{"compound": "CeHf7O16", "space_group": "Fm-3m", "method": "r2SCAN0", "ρ [g/cm3]": 10.41, "E_hull (compound itself excluded from the hull) [meV/atom]": 84}
{"compound": "Ag3BiSe4", "space_group": "P2/c", "method": "r2SCAN+rVV10", "ρ [g/cm3]": 7.37, "E_hull (compound itself excluded from the hull) [meV/atom]": 94, "energy of cohesion [eV per atom]": 2.98}
{"compound": "cesium heptafluorotungstate(VI)", "space_group": "Pa-3", "method": "r2SCAN+U", "ρ [g/cm3]": 4.96, "E_hull (compound itself excluded from the hull) [meV/atom]": -97}
{"compound": "Ca5Ni3", "space_group": "I4/mcm", "method": "r²SCAN", "ρ [g/cm3]": 3.17, "E_hull (compound itself excluded from the hull) [meV/atom]": 93, "energy of cohesion [eV per atom]": 3.05, "electronic DOS g(E_F) [per eV per atom]": 0.61}
{"compound": "RbSrNb2O6", "space_group": "P4/mmm", "method": "r2SCAN+rVV10", "ρ [g/cm3]": 5.79, "E_hull (compound itself excluded from the hull) [meV/atom]": -30, "energy of cohesion [eV per atom]": 6.35, "electronic DOS g(E_F) [per eV per atom]": 0.18}
{"compound": "La11Au12GeBi16", "space_group": "P1", "method": "HSEsol", "ρ [g/cm3]": 11.31, "E_hull (compound itself excluded from the hull) [meV/atom]": 40}
{"compound": "TcP3", "space_group": "Pnma", "method": "r2SCAN+rVV10", "ρ [g/cm3]": 5.18, "E_hull (compound itself excluded from the hull) [meV/atom]": -5, "energy of cohesion [eV per atom]": 4.86}
{"compound": "AgHg7In32Se24", "space_group": "P1", "method": "r2SCAN+rVV10", "ρ [g/cm3]": 6.55, "E_hull (compound itself excluded from the hull) [meV/atom]": 104, "energy of cohesion [eV per atom]": 2.86, "electronic DOS g(E_F) [per eV per atom]": 0.11}